Computed values

optB88-vdW//rev-vdW-DF2 predicts that HCl(ads) → Cl(ads) + H(ads) on Ir(111) at 5.8 nm⁻² O precoverage (surface cell area 1.03 nm²) (remark: the same calculation in rev-vdW-DF2 missed its lab check on clean surfaces' barriers) has a reverse activation barrier from the separately adsorbed products of 0.88 eV and a ΔE_TS relative to the clean surface (gas-phase reference for both) of -0.05 eV.

RPBE//rev-vdW-DF2 predicts that the reaction Ti(N(CH3)2)2(Cp)* → Ti(N(CH3)2)(Cp)* + N(CH3)2* on N/Ti-terminated TiN(100) has an E_a from the adsorbed reactant of 0.98 eV.